DFT results

| crystal | symmetry | method | hole mass (harmonic mean over directions) [m_e] | highest zone-centre vibration of the computed cell [cm⁻¹] | energy of mixing from Cd2Mg2SSe3 and Cd2Mg2STe3 in the Amm2 structure [meV/atom] |
|---|---|---|---|---|---|
| Cd2Mg2STeSe2 | Amm2 | r²SCAN | 0.415 | 312.7 | 15.34 |